Q: What does HSE give for Al<sub>3</sub>Ge<sub>2</sub>LiNa<sub>6</sub>O<sub>12</sub> (Pc, monoclinic)?
A: The theoretical minimum direct band gap is 4.50 eV and the theoretical band gap in the presence of spin-orbit coupling is 4.48 eV.

Q: What does r²SCAN give for C<sub>4</sub>HfNb<sub>2</sub>Ti (I-4m2, tetragonal)?
A: The E<sub>f</sub> is -0.84 eV/atom.

Task: estimate the r²SCAN result for GaNdO<sub>12</sub>Pb<sub>2</sub>SrTi<sub>3</sub> (P1, triclinic).
Answer: bulk modulus K 86 GPa

Q: What does r2SCAN+rVV10 give for In4PbBi2Te (P4mm)?
A: The bulk modulus K is 35 GPa.

Q: What does r2SCAN+rVV10 give for F<sub>9</sub>NbSe (R3, rhombohedral)?
A: The bulk modulus K is 15 GPa.

Task: estimate the r²SCAN result for Al<sub>2</sub>IrNi<sub>6</sub>Zn<sub>3</sub> (001) (P1, triclinic).
Answer: non-dissociative CH<sub>4</sub> adsorption energy with the r2SCAN functional -0.08 eV

Q: What does r²SCAN give for Zr (Cmcm, orthorhombic)?
A: The volumetric mass density is 6.50 g/cm3, the E<sub>hull</sub> (compound itself excluded from the hull) is 26 meV atom⁻¹, the cohesive energy per atom is 5.66 eV/atom and the total DOS at the Fermi energy is 1.12 per eV per atom.
As measured, Zr (P63/mmc) has a density of 6500 kg/m³ (343 K) and a cohesive energy of 6.25 eV per atom (0 K).

Task: estimate the r2SCAN+U result for ScIrMo2O8 (C2/m).
Answer: volume per atom 11.3 A^3/atom

Task: estimate the r2SCANh result for Ge<sub>8</sub>PtSc<sub>15</sub>Se<sub>32</sub> (C2/m, monoclinic).
Answer: volume per atom 25.5 A^3/atom

Task: estimate the r2SCAN+U+rVV10 result for H<sub>13</sub>Mn<sub>3</sub>O<sub>17</sub>P<sub>7</sub> (P1, triclinic).
Answer: modulus of elasticity in shear 9 GPa and modulus of elasticity in tension 21 GPa

Task: estimate the r2SCAN+U result for Ac<sub>4</sub>Al<sub>3</sub>FeO<sub>12</sub> (R-3m, rhombohedral).
Answer: volume per atom 11.8 A^3/atom

Task: estimate the r²SCAN result for a neutral magnesium vacancy defect (Vac<sub>Mg</sub>) in Ag<sub>4</sub>Al<sub>3</sub>Mg<sub>8</sub>Te<sub>16</sub>Zn (Pm, monoclinic).
Answer: vacancy-induced change in total magnetic moment 0.79 μB

Task: estimate the r2SCAN+rVV10 result for NaRhSSe (10-17) (R3m, rhombohedral) (remark: may be polar).
Answer: surface energy γ 0.80 J m-2

Task: estimate the HSEsol result for Cd<sub>5</sub>Mg<sub>18</sub>SnTe<sub>24</sub> (P2, monoclinic).
Answer: net spin moment 0.00 μB per atom

Q: What does HSE give for Al<sub>9</sub>Gd<sub>6</sub>NO<sub>23</sub>Si (C2, monoclinic)?
A: The theoretical energy band gap is 4.17 eV.

Task: estimate the r²SCAN result for Ir<sub>8</sub>KNaSi<sub>8</sub>Sr<sub>3</sub> (I4mm, tetragonal).
Answer: mean specific surface energy of the Wulff polyhedron 0.37 J m-2, fractional area of the dominant set of symmetry-equivalent faces on the Wulff polyhedron 83 %, ECS flatness 9.36, elongation of the equilibrium crystal shape 1 and Wulff shape sphericity Ψ 0.46

Task: estimate the HSE result for LaAl3Te6 (P4/ncc).
Answer: theoretical minimum direct band gap 1.94 eV and theoretical band gap in the presence of spin-orbit coupling 1.69 eV

Q: What does r2SCAN+rVV10 give for AlAs<sub>2</sub>Cs<sub>3</sub>Li<sub>2</sub>Te (Cmme, orthorhombic)?
A: The volume per atom is 30.4 A^3/atom.

Q: What does r²SCAN give for C<sub>4</sub>Mo<sub>3</sub>Ti (Pm, monoclinic)?
A: The volumetric mass density is 7.72 g/cm3, the E<sub>hull</sub> (compound itself excluded from the hull) is 130 meV atom⁻¹, the cohesive energy per atom is 6.78 eV/atom and the total DOS at the Fermi energy is 0.39 per eV per atom.

Q: What does r²SCAN give for Pb4LaTe5 (I4/mmm)?
A: The bulk modulus K is 43 GPa.

Task: estimate the HSE result for BeTe (P6<sub>3</sub>mc, hexagonal).
Answer: theoretical minimum direct band gap 3.72 eV
When BeTe (F-43m) is measured, the smallest direct gap is 4.1 eV (298 K).

Q: What does r2SCAN+rVV10 give for AlAsGe<sub>2</sub>O<sub>16</sub>Ti<sub>4</sub> (Cmmm, orthorhombic)?
A: The modulus of elasticity in shear is 134 GPa and the modulus of elasticity in tension is 340 GPa.

Task: estimate the r²SCAN result for the (023) surface of B4O3N2 (Cm).
Answer: surface energy γ 1.79 J m-2

Task: estimate the r2SCAN+rVV10 result for BaS<sub>4</sub>Se<sub>3</sub> (P-1, triclinic).
Answer: E<sub>f</sub> -0.60 eV/atom